r²SCAN+rVV10 gives (cyclopentadienyl)tris(dimethylamido)hafnium adsorbed on a full inhibitor layer of bis(dimethylamino)dimethylsilane (bound by SiMe2(NMe2)2 → SiC4H12N* + C2H6N*; 1.3 per nm²), less one molecule per cell, on bare tungsten(110) (1.48 nm² supercell) (remark: not checked against measurements) a ΔE_ads for the molecularly adsorbed state (negative = stable) of -2.18 eV. optB88-vdW//r²SCAN+rVV10 predicts that tetrakis(tert-butoxo)hafnium adsorbed on a full inhibitor layer of (dimethylamino)trimethylsilane (bound by SiMe3(NMe2) + H* → SiC3H9* + C2H7N; 2.8 per nm²), less one molecule per cell, on amorphous SiO2 surface bearing 4.1 OH groups per nm² (1.45 nm² supercell) (remark: not checked against measurements; one patch of a glass that a learned potential made; the slab has a lower form) has a ΔE_ads for the molecularly adsorbed state (negative = stable) of -1.38 eV. HSE06-D3(BJ)//r²SCAN+rVV10 gives BCl3 adsorbed on a-Si3N4 slab terminated by NH2 (4.3 nm⁻²) and NH (4.3 nm⁻²) (1.16 nm² supercell) (remark: not checked against measurements; includes a surface proton's move; one patch of a glass that a learned potential made; the slab has a lower form) a ΔE_ads for the molecularly adsorbed state (negative = stable) of -2.01 eV. rev-vdW-DF2//r²SCAN+rVV10 gives AlCl3 adsorbed on a full inhibitor layer of (dimethylamino)trimethylsilane (bound by SiMe3(NMe2) → SiC5H14N* + ½ H2; 1.9 per nm²) on bare ruthenium(0001) (1.57 nm² supercell) (remark: not checked against measurements; the inhibitors move aside, over an unknown barrier) a ΔE_ads for the molecularly adsorbed state (negative = stable) of -1.29 eV. RPBE//r²SCAN+rVV10 predicts that trimethylgallium adsorbed on clean TiN (100) facet (1.16 nm² supercell) (remark: not checked against measurements) has a ΔE_ads for the molecularly adsorbed state (negative = stable) of 0.11 eV.